First-principles data

Formula, Symmetry, System, Method, Remark, Result
Ni6SiO8, Fm-3m, -, DFT-HSE06, -, net magnetic moment 0.0 μB per atom
Gd2CF2, P-3m1, -, DFT-HSE06, -, calculated band gap 1.9 eV
BaGeN2, Cmce, -, DFT-HSE06, -, calculated band gap 3.4 eV
PbLa4SnS8, I-4, -, DFT-r2SCAN, -, density 5.56 g/cm³; energy above competing phases 37 meV/atom; cohesive energy 5.17 eV/atom
MoTc2C2, P6_3/mmc, (10-10) facet, DFT-r2SCAN, -, surface energy 3.3 J/m²
GaSiPSe, R3m, -, DFT-HSE06, -, calculated band gap 1.2 eV
Li5Sc4TiRh4TlSn5, I-4, -, DFT-r2SCAN, -, volume 17 Å³ per atom
PbPt2S3, P4_12_12, -, DFT-r2SCAN, -, formation energy -0.5 eV per atom
Sc3SiSe2, P-3m1, -, DFT-r2SCAN, -, formation energy -1.5 eV per atom
TiW, Cmmm, -, DFT-r2SCAN, -, volume 16 Å³ per atom
CsRb2Fe8Te8, Immm, -, DFT-r2SCAN, -, largest atomic moment 3.14 μB; magnetisation 0.00 T; size of the spin polarisation at Fermi level 0.00 %; lead of parallel spins over the best other order -108 meV per magnetic atom
AgPtAuO4, P2/m, temperature: 300, Boltzmann equation in the hybrid HSE06, -, "mean lattice thermal conductivity at 300 K by the Boltzmann equation in HSE06 53.26 W/(m K); lattice thermal conductivity in HSE06 at 300 K in the worst direction 19.41 W/(m K); ratio of the lattice thermal conductivity in HSE06 at 300 K in the best direction to that in the worst 5.4; mean width of the phonons, as a share of their frequency, in HSE06 at 300 K 0.5 %; share of the lattice thermal conductivity that is tunnelling between modes at 300 K by the Boltzmann equation in HSE06 0.00 %"
RuPS, P2_1/c, -, "HSE06, on the structure from r2SCAN+rVV10, of the electrons alone, at long wavelengths", -, birefringence in HSE06 0.236; refractive index in HSE06 3.563
delta′-LiAl3, -, -, DFT-r2SCAN, -, formation energy -0.1 eV per atom
ordered Ga0.25Al0.75N, Pmn2_1, (010) facet, DFT-r2SCAN, -, surface energy 2.2 J/m²
CaMg(TeO3)2, P21/c, -, DD-RSH-CAM with spin-orbit coupling, -, calculated band gap 5.7 eV
TiNb3O8, P-4m2, -, DFT-r2SCAN, -, volume 13 Å³ per atom
CdV4O9, P4/n, -, r2SCAN+U, -, shear modulus 44 GPa; Young's modulus 110 GPa
Au3TaTe4, P-43m, -, DFT-HSE06, -, calculated band gap 1.8 eV
Hf2IrPtSnBi, Pmm2, -, DFT-HSE06, -, calculated band gap 1.0 eV
PO2Cl, Pna2_1, -, HSE06+D3, relaxed again to a b axis 13% shorter than its try's, "highest vibration at Γ, without the longitudinal shift, in HSE06 1369 cm⁻¹; share of the strongest infrared line in the strength of all, in HSE06 32 %; strength of the strongest infrared line in HSE06 718 km/mol per formula unit; strength per volume of all the infrared lines in HSE06 31.00 km/mol per Å³; frequency of the strongest infrared line in HSE06 923 cm⁻¹"
Cu2Te2Se, P-1, -, anisotropic Eliashberg theory in r2SCAN, -, superconducting temperature by anisotropic Eliashberg theory in r2SCAN 0.6 K
Bi2GaAsTe6, R-3, -, r2SCAN's bands fitted to HSE06's (with spin-orbit coupling), -, "band gap of the bands used, in HSE06 with spin-orbit coupling 0.17 eV"
ZrNb2C3, Immm, -, DFT-r2SCAN, -, density 7.35 g/cm³; energy above competing phases 16 meV/atom; cohesive energy 7.67 eV/atom; states at Fermi level 0.31 per eV per atom
TiMn, Pm-3m, -, DFT-r2SCAN, -, shear modulus 53 GPa; Young's modulus 133 GPa
Nb5SiSb2, I4/mcm, -, r2SCAN+rVV10, -, formation energy -0.5 eV per atom
Ba2AlNbO6, Fm-3m, -, DFT-HSE06, -, formation energy -3.0 eV per atom
MgBe3Te4, P-43m, temperature: 300, Boltzmann equation in r2SCAN+rVV10, -, "mean lattice thermal conductivity in r2SCAN with dispersion forces at 300 K 20.0 W/(m K); lattice thermal conductivity in its worst direction at 300 K by the Boltzmann equation in r2SCAN 20.04 W/(m K); ratio of the best direction's lattice thermal conductivity to the worst's at 300 K by the Boltzmann equation in r2SCAN 1.00; mean width of the phonons, as a share of their frequency, at 300 K by the Boltzmann equation in r2SCAN 0.71 %; share of the lattice thermal conductivity that is tunnelling between modes at 300 K by the Boltzmann equation in r2SCAN 0.85 %"
Ra7BaPd2Te2, P3m1, -, r2SCAN+rVV10, -, calculated band gap 0.0 eV
TaOBr3, P2_1/m, -, DFT-r2SCAN, -, bulk modulus 20 GPa
ordered ZnTe0.125Se0.875, F-43m, -, DFT-HSE06, -, density 5.23 g/cm³; energy above competing phases 13 meV/atom
olivine-type Ca2GeS4, -, -, "G0W0@r2SCAN, with spin-orbit coupling where it matters, averaged at 300 K, over all directions", -, mean hole mass by G0W0 1.86 mₑ